Computed values

A Ga atom (bonded to 4 O; 3.17 Å from the defect) at interstitial H (charge -1; as a hydroxyl; nearest metals Ga at 2.4 Å, In at 2.5 Å, Zn at 2.6 Å, In at 2.7 Å and Zn at 2.7 Å) in amorphous InGaZnO4 (cooled at 270 K/ps) was studied in DFT (r2SCAN) (remark: such values missed their lab check; a learned potential made the glass; it may ionize in a larger cell; metals trap two of the electrons, and in HSE06 such forms are almost never as stable as charge +1; includes a lasting rearrangement of the glass), where its quadrupole interaction constant C_Q of the ⁷¹Ga nucleus equals 20.9 MHz and its asymmetry η_Q of the quadrupole coupling tensor equals 0.40. A Ga atom (bonded to 4 O; 2.39 Å from the defect) at an O vacancy (charge +2; the missing O was bonded to 3 Ga; nearest metals Ga at 2.4 Å, Ga at 2.5 Å, Ga at 2.6 Å, Ga at 2.8 Å and Zn at 3.0 Å) in amorphous oxide of Ga and Zn in the atomic ratio 2:1 was studied in LAK on r²SCAN geometries (remark: such values missed their lab check; a learned potential made the glass; includes a lasting rearrangement of the glass), where its quadrupole interaction constant C_Q of the ⁷¹Ga nucleus equals -18.3 MHz. Within DFT (r2SCAN), a Ga atom (bonded to 4 O; 3.81 Å from the defect) (the higher in coupling of 2 such) at interstitial H (charge -1; as H on metal; nearest metals Zn at 1.6 Å, Zn at 1.7 Å, Zn at 2.9 Å, Ga at 3.2 Å and In at 3.5 Å) in amorphous In-Ga-Zn oxide (In:Ga:Zn = 1:1:4) (remark: such values missed their lab check; a learned potential made the glass; usually not the lowest form at this charge; includes a lasting rearrangement of the glass) is found to have a quadrupole interaction constant C_Q of the ⁷¹Ga nucleus of 12.7 MHz and an asymmetry η_Q of the quadrupole coupling tensor of 0.59. A Ga atom (bonded to 4 O at 1.83 to 1.88 Å) in a-InGaZnO (In:Ga:Zn = 3:1:1) (undefected host, quenched structure no. 2) was studied in r²SCAN with semicore states (remark: such values missed their lab check; a learned potential made the glass), where its quadrupole interaction constant C_Q of the ⁷¹Ga nucleus equals 22.4 MHz. Within HSE06 on r²SCAN geometries, a Ga atom (bonded to 4 O; 3.33 Å from the defect) at an O vacancy (charge 0; the missing O was bonded to 2 In and 2 Ga; nearest metals Ga at 1.8 Å, In at 1.9 Å, Ga at 2.2 Å, In at 2.7 Å and Ga at 3.3 Å) in amorphous In-Ga oxide (In:Ga = 3:1) (remark: such values missed their lab check; a learned potential made the glass; it may ionize in a larger cell) is found to have a quadrupole interaction constant C_Q of the ⁷¹Ga nucleus of -10.8 MHz. Within LAK on r²SCAN geometries, a Ga atom (bonded to 4 O; 2.98 Å from the defect) at an O vacancy (charge 0; the missing O was bonded to 2 Ga and 1 Zn; nearest metals Ga at 1.6 Å, Ga at 1.8 Å, Zn at 2.5 Å, Ga at 3.0 Å and Ga at 3.3 Å) in amorphous oxide of Ga and Zn in the atomic ratio 5:1 (remark: such values missed their lab check; a learned potential made the glass; the sign means little, as η is near 1) is found to have a quadrupole interaction constant C_Q of the ⁷¹Ga nucleus of -15.6 MHz. A Ga atom (bonded to 4 O at 1.82 to 1.88 Å) (the higher in coupling of 2 such) in amorphous oxide of In and Ga in the atomic ratio 1:1 (undefected host, quenched structure no. 3) was studied in DFT (r2SCAN) (remark: such values missed their lab check; a learned potential made the glass), where its quadrupole interaction constant C_Q of the ⁷¹Ga nucleus equals 7.6 MHz and its asymmetry η_Q of the quadrupole coupling tensor equals 0.53. Within LAK on r²SCAN geometries, a Ga atom (bonded to 4 O; to 5 O without the defect; 2.37 Å from the defect) at an O vacancy holding two H (charge +2; as one H on metal and a hydroxyl; the missing O was bonded to 3 Ga; nearest metals Ga at 1.8 Å, Ga at 2.4 Å, Ga at 2.8 Å, Ga at 2.9 Å and Ga at 3.1 Å) in a-InGaZnO (In:Ga:Zn = 1:4:1) (remark: such values missed their lab check; a learned potential made the glass) is found to have a quadrupole interaction constant C_Q of the ⁷¹Ga nucleus of -22.1 MHz. A Ga atom (bonded to 4 O; 3.95 Å from the defect) at interstitial H (charge -1; as a hydroxyl; nearest metals Ga at 2.4 Å, In at 2.7 Å, In at 2.8 Å, In at 2.8 Å and In at 3.2 Å) in amorphous oxide of In and Ga in the atomic ratio 2:1 was studied in LAK on r²SCAN geometries (remark: such values missed their lab check; a learned potential made the glass; it may ionize in a larger cell; metals trap two of the electrons, and in HSE06 such forms are almost never as stable as charge +1), where its quadrupole interaction constant C_Q of the ⁷¹Ga nucleus equals 14.2 MHz. Within LAK on r²SCAN geometries, a Ga atom (bonded to 4 O; 2.61 Å from the defect) at an O vacancy (charge 0; the missing O was bonded to 2 In and 1 Ga; nearest metals In at 1.8 Å, In at 2.3 Å, Ga at 2.6 Å, Ga at 3.0 Å and Ga at 3.3 Å) in amorphous In-Ga-Zn oxide (In:Ga:Zn = 3:2:1) (remark: such values missed their lab check; a learned potential made the glass; it may ionize in a larger cell) is found to have a quadrupole interaction constant C_Q of the ⁷¹Ga nucleus of 23.9 MHz. A Ga atom (bonded to 4 O; 3.96 Å from the defect) at an O vacancy (charge 0; the missing O was bonded to 2 Ga and 1 Zn; nearest metals Ga at 1.5 Å, Ga at 1.8 Å, Zn at 2.7 Å, Ga at 3.4 Å and Zn at 3.5 Å) in amorphous In-Ga-Zn oxide (In:Ga:Zn = 1:3:2) was studied in LAK on r²SCAN geometries (remark: such values missed their lab check; a learned potential made the glass), where its quadrupole interaction constant C_Q of the ⁷¹Ga nucleus equals -24.0 MHz. A Ga atom (bonded to 5 O; 3.67 Å from the defect) at interstitial H (charge -1; as H on metal; nearest metals Ga at 1.6 Å, In at 2.7 Å, Zn at 2.8 Å, In at 3.1 Å and Ga at 3.5 Å) in amorphous In-Ga-Zn oxide (In:Ga:Zn = 2:2:1) was studied in LAK on r²SCAN geometries (remark: such values missed their lab check; a learned potential made the glass; usually not the lowest form at this charge; includes a lasting rearrangement of the glass), where its quadrupole interaction constant C_Q of the ⁷¹Ga nucleus equals 11.4 MHz. A Ga atom (bonded to 4 O; 3.57 Å from the defect) at an O vacancy holding two H (charge +2; as one H on metal and a hydroxyl; the missing O was bonded to 1 Ga and 3 Zn; nearest metals Ga at 1.9 Å, Zn at 1.9 Å, Zn at 2.1 Å, Zn at 2.8 Å and Zn at 3.3 Å) in amorphous oxide of Ga and Zn in the atomic ratio 1:2 was studied in LAK on r²SCAN geometries (remark: such values missed their lab check; a learned potential made the glass), where its quadrupole interaction constant C_Q of the ⁷¹Ga nucleus equals 19.2 MHz. Within LAK on r²SCAN geometries, a Ga atom (bonded to 5 O; 2.62 Å from the defect) at an O vacancy holding two H (charge +2; as one H on metal and a hydroxyl; the missing O was bonded to 2 Ga and 1 Zn; nearest metals Ga at 1.8 Å, Ga at 1.9 Å, Zn at 2.1 Å, Ga at 2.5 Å and Ga at 3.7 Å) in amorphous In-Ga-Zn oxide (In:Ga:Zn = 2:1:1) (remark: such values missed their lab check; a learned potential made the glass) is found to have a quadrupole interaction constant C_Q of the ⁷¹Ga nucleus of 6.6 MHz. Within DFT (r2SCAN), a Ga atom (bonded to 5 O; to 4 O without the defect; 3.62 Å from the defect) at an O vacancy holding one H (charge -1; as H on metal; the missing O was bonded to 3 Ga; nearest metals Ga at 1.5 Å, Ga at 1.7 Å, Ga at 2.2 Å, Ga at 2.9 Å and Ga at 3.4 Å) in Ga2O3 with an amorphous structure (remark: such values missed their lab check; a learned potential made the glass; metals trap two of the electrons, and in HSE06 such forms are almost never as stable as charge +1; includes a lasting rearrangement of the glass; the sign means little, as η is near 1) is found to have a quadrupole interaction constant C_Q of the ⁷¹Ga nucleus of -9.1 MHz and an asymmetry η_Q of the quadrupole coupling tensor of 0.92. A Ga atom (bonded to 5 O at 1.82 to 2.18 Å) in amorphous oxide of In and Ga in the atomic ratio 1:5 (undefected host, quenched structure no. 2) was studied in DFT (r2SCAN) (remark: such values missed their lab check; a learned potential made the glass; the sign means little, as η is near 1), where its quadrupole interaction constant C_Q of the ⁷¹Ga nucleus equals 21.0 MHz and its asymmetry η_Q of the quadrupole coupling tensor equals 0.99. A Ga atom (bonded to 4 O at 1.81 to 1.87 Å) in a-InGaZnO (In:Ga:Zn = 1:1:2) (undefected host, quenched structure no. 1) was studied in HSE06 on r²SCAN geometries (remark: such values missed their lab check; a learned potential made the glass), where its quadrupole interaction constant C_Q of the ⁷¹Ga nucleus equals -10.8 MHz. Within DFT (r2SCAN), a Ga atom (bonded to 5 O at 1.86 to 2.12 Å) in a-InGaZnO (In:Ga:Zn = 10:1:1) (undefected host, quenched structure no. 1) (remark: such values missed their lab check; a learned potential made the glass) is found to have a quadrupole interaction constant C_Q of the ⁷¹Ga nucleus of -22.0 MHz and an asymmetry η_Q of the quadrupole coupling tensor of 0.65. Within LAK on r²SCAN geometries, a Ga atom (neighbours O at 1.85, 1.92 and 1.92 Å; H at 1.56 Å; nearest metal Zn at 2.82 Å; 1.56 Å from the defect) at an O vacancy holding one H (charge -1; as H on metal; the missing O was bonded to 1 Ga and 3 Zn; nearest metals Ga at 1.7 Å, Zn at 2.0 Å, Zn at 2.7 Å, Zn at 3.1 Å and Zn at 3.2 Å) in a-InGaZnO (In:Ga:Zn = 1:3:6) (remark: such values missed their lab check; a learned potential made the glass; it may ionize in a larger cell; metals trap two of the electrons, and in HSE06 such forms are almost never as stable as charge +1) is found to have a quadrupole interaction constant C_Q of the ⁷¹Ga nucleus of -19.5 MHz and an asymmetry η_Q of the quadrupole coupling tensor of 0.20. Within HSE06 on r²SCAN geometries, a Ga atom (with a share of the trapped electrons; neighbours O at 1.84, 1.86 and 1.91 Å; nearest metal Ga at 2.59 Å; 1.44 Å from the defect) at an O vacancy (charge 0; the missing O was bonded to 2 Ga and 1 Zn; nearest metals Ga at 1.4 Å, Ga at 1.6 Å, Zn at 1.7 Å, Zn at 3.3 Å and Zn at 3.4 Å) in amorphous oxide of Ga and Zn in the atomic ratio 1:5 (remark: such values missed their lab check; a learned potential made the glass) is found to have a quadrupole interaction constant C_Q of the ⁷¹Ga nucleus of 16.5 MHz and an asymmetry η_Q of the quadrupole coupling tensor of 0.37. A Ga atom (bonded to 4 O; 2.88 Å from the defect) at an O vacancy holding two H (charge 0; as two H on metals; the missing O was bonded to 2 In and 1 Ga; nearest metals Ga at 1.8 Å, In at 2.1 Å, In at 2.4 Å, Ga at 3.4 Å and Zn at 3.5 Å) in a-InGaZnO (In:Ga:Zn = 3:1:2) was studied in HSE06 on r²SCAN geometries (remark: such values missed their lab check; a learned potential made the glass), where its quadrupole interaction constant C_Q of the ⁷¹Ga nucleus equals 13.3 MHz.